Computed values

[r2SCAN] SrCa3Cu4 in P3m1, Mg substituting for Ca (site 3 of 3), 1 in 12: substitution energy E_sub = 0.56 eV
[r2SCAN] Ag5Cu4 in P-3m1: mean atomic volume = 14.9 Å3/atom
[PET-MAD-S 1.6 (machine-learned potential)] Pt₅Pd in P4/mmm, neutral Pt-site vacancy (V_Pt) (site 3 of 3), Pt-rich limit, 24-atom supercell: E_f = 0.81 eV
[LDA] Nb₃C in Pmmn: density of states N(E) averaged over approximately EF ± 0.4 eV = 0.583 states/eV per atom
[PET-MAD-S 1.6+D3(BJ) (machine-learned potential)] Hf2SnS4Se2 in Cm: Hill shear modulus = 20.60 GPa, Hill-averaged Young's modulus = 50.82 GPa, Poisson's ratio from the Hill-averaged bulk and shear moduli = 0.234
[PET-OMat-S (machine-learned potential)] CaIrSn in P31m, neutral Ir-site vacancy (V_Ir) (next to 6 Ca and 3 Sn), 27-atom supercell, elemental reference states: E_f = 0.49 eV
[r2SCAN] HfRuRhIn in F-43m, Al substituting for In, 1 in 8: cell length a = 6.395 angstrom, average bond length at the dopant site (8 nearest neighbors) = 2.707 angstrom, relative change in volume per atom = -1.012 %
[r2SCAN] Ti₈Ta₂C₅ in P1̄: cell length a = 3.077 angstrom, cell parameter along the b axis = 5.961 angstrom, c lattice constant = 11.16 angstrom